DFT results

When the (0 1 1) Sn2ScSbS6 surface (P2_1) is calculated with r²SCAN+rVV10, the surface energy is 0.35 J/m².
We ran r²SCAN+rVV10 on Y2MnTe4 (Fd-3m) and found that its density ρ is 5.19 g/cm^3 and its cohesion energy is 4.50 eV per atom.
When ZnBa2As2 (Ibam) is calculated with DFT (r2SCAN), the bulk elastic modulus is 41 GPa.
When IrCo2Mn (Cmcm) is calculated with DFT (r2SCAN), the heat of formation is -0.14 eV per atom.
We ran DFT (r2SCAN) on In2Mg3N4 (Pna2_1) (no spin) and found that its heat of formation is -0.51 eV per atom.
We ran r²SCAN+rVV10 on Eu2CsF7 (Fd-3m) and found that its calculated E_gap is 0.94 eV.
When SrBa3O3 (C2/m) is calculated with DFT (r2SCAN) (remark: the magnetic order is undecided), the maximum local magnetic moment is 0.09 μB, the volume magnetization μ_0M is 0.01 T and the unsigned degree of spin polarisation at E_F is 28 %.
When MoZn4N4 (P2_1) is calculated with DFT (r2SCAN), the volume is 12.6 A^3/atom.
We ran DFT (r2SCAN) on the (20-21) Tc3WC2 surface (P-6m2) and found that its surface energy is 3.29 J/m².
When AGS (I4/mcm) is calculated with DFT (r2SCAN), the calculated E_gap is 0.37 eV. Measurements on AgGaS2 (I-42d) find a band gap of 2.56 eV.
We ran r²SCAN+U on VNi2O4 (I4_1/amd) and found that its heat of formation is -1.75 eV per atom.
When antimony(III) sulfide (Cmc2_1) is calculated with r²SCAN+rVV10, the calculated E_gap is 1.29 eV. Measurements on Sb2S3 (orthorhombic, Pnma) find a band gap of 1.7 eV (300 K).
We ran DFT (r2SCAN) on Cu8IrMn3Te2 (R-3m) and found that its bulk elastic modulus is 30 GPa.
We ran DFT (r2SCAN) on defect chalcopyrite cadmium gallium telluride (I-4) and found that its net spin moment is 0.00 Bohr magnetons per atom.
When V2LiOF7 (P-4c2) is calculated with r²SCAN+U+rVV10, the density ρ is 3.26 g/cm^3 and the E_hull (compound itself excluded from the hull) is 89 meV atom⁻¹.
When Mn2CoZnMgLiO8 (P4_3) (ion: Li, by: vacancy, directions: 1) is calculated with a search for hops corrected in HSE06 (with a learned potential, which alone relaxed some or all structures), the E_m(V_Li) along the lowest-barrier path (HSE06) is 3.31 eV.
When Sn2CuO3 (P2_1/c) is calculated with r²SCAN+rVV10, the heat of formation is -1.39 eV per atom.
We ran r²SCAN0 on parawollastonite (calcium metasilicate) and found that its heat of formation is -3.33 eV per atom. In the lab, CaSiO3 (phase not stated) shows a formation enthalpy of -1634.9 kJ/mol (single crystal, 298 K).
We ran r²SCAN+rVV10 on HgRb2P (P6_3/mmc) and found that its heat of formation is -0.38 eV per atom.
When the (2 1 3) MoCo2LiN4 surface (I-42m) is calculated with DFT (r2SCAN), the surface energy is 1.24 J/m².
We ran r²SCAN with the coupling to phonons on In3RhNi2 (Cmmm) and found that its r2SCAN Sommerfeld coefficient is 7.27 mJ/(mol K²).
We ran DFT (r2SCAN) on ScZrTa3WC4 (R3m) and found that its net spin moment is 0.00 Bohr magnetons per atom.
We ran r²SCAN+U on Ni2MgCuO4 (I4/mmm) (remark: the magnetic order is undecided) and found that its maximum local magnetic moment is 1.65 μB and its volume magnetization μ_0M is 0.00 T.
We ran r²SCAN+D4 on 1T-HfTe2 (P-3m1) and found that its volume is 31.5 A^3/atom.